Simulation summary

gaseous NbF4(OiPr), name: tetrafluoro(isopropoxo)niobium; ωB97X-D3(BJ); center-to-ligand d_min(Nb–F) 1.861 Å; max. central atom-ligand distance d(Nb-F) 1.887 Å; internuclear separation R(Nb–O) 1.812 Å; minimum F-Nb-F angle 86 degrees; largest F–Nb–F bond angle 164 degrees; F-Nb-O bond angle (min.) 96 degrees